Rh(111)/CdF₂(111) (fluorite type) / r2SCAN+rVV10 / film–substrate separation 2.14 Å
monolayer WSSe (S side down) on NiAl(110) / r2SCAN+rVV10 with HSE06 band edges (remark: this method failed a lab check: a barrier's change between two contacts, against spectra) / n-type SBH 0.562 eV / p-type SBH 1.37 eV
Ag(111)/HfGeO₄(001) (scheelite type) / r2SCAN+rVV10 with HSE06 band edges / n-type SBH 1.60 eV
SnSe₂/HfNBr heterobilayer / r2SCAN+rVV10 / adhesion energy 13.0 meV Å⁻² / interfacial distance 3.57 Å / dipole-induced potential step at the interface 0.0542 eV
tetragonal CoPt(001) on pyrite-type RuSe₂(100) / r2SCAN+rVV10 / minimum distance across the interface d_min 2.34 Å / interfacial dipole shift -0.103 eV
Cu(001) on Si-ended La2SiO5(010) (X1 oxyorthosilicate structure) / r2SCAN+rVV10 (remark: this method failed a lab check: a work of adhesion's change between two substrates) / interface separation energy 0.850 J m⁻² / work of adhesion W_ad (at most 2γ_metal) 0.852 J m⁻² / Young contact angle θ_Y 125 °
InSe(0001) (P6₃/mmc) on hexagonal Al₅C₃N(0001) / r2SCAN+rVV10 / work of separation per unit area 0.326 J m⁻² / minimum distance across the interface d_min 3.16 Å / interfacial dipole shift 0.100 eV
cubic CaO(100) on orthorhombic K₂Se₃(010) / r2SCAN+rVV10 with HSE06 band edges / valence band lineup (film measured from the substrate) -1.02 eV / conduction band lineup (film measured from the substrate) 2.81 eV
Fm-3m Ag(111) on I4/mmm KAgO(101) / r2SCAN+rVV10 (remark: this method failed a lab check: work of separation) / work of separation per unit area 0.701 J m⁻²
fcc Pt(100)/c-BN(110) / r2SCAN+rVV10 with HSE06 band edges (remark: this method failed a lab check: a barrier's change between two metals on one substrate) / n-type SBH 3.28 eV / p-type SBH 2.51 eV
hexagonal WN(0001)/tetragonal CuGaS₂(110) / r2SCAN+rVV10 with HSE06 band edges (remark: this method failed a lab check: a barrier's change between two metals on one substrate) / n-type SBH 0.506 eV / p-type SBH 1.68 eV
P-6m2 MoP(10-10) on Fm-3m TaN(100), fit 2 / r2SCAN+rVV10 / work of separation per unit area 2.61 J m⁻² / minimum distance across the interface d_min 2.42 Å / Φ(film) − Φ(substrate) 2.24 eV
tetragonal Zr₂Si(001) on cubic TiN(100) / r2SCAN+rVV10 / work of separation per unit area 3.13 J m⁻² / minimum distance across the interface d_min 1.78 Å / Φ(film) − Φ(substrate) 1.40 eV
HfO₄Si (I4₁/amd, No. 141) / DFT-r2SCAN / magnetic moment per atom 0.00 Bohr magnetons per atom
Re contact on AlGaSb₂(001) / r2SCAN with HSE06 band edges (remark: this method failed a lab check: a barrier's change between two contacts on one III–V crystal; this method failed a lab check: a barrier's change between two nitrides or other such compounds on Si or Ge) / n-type SBH 0.497 eV / p-type SBH 0.351 eV
hexagonal NbSe₂(0001) on TiO₂(100) (P4₂/mnm) / r2SCAN+rVV10 / minimum distance across the interface d_min 3.09 Å / interfacial dipole shift -0.0712 eV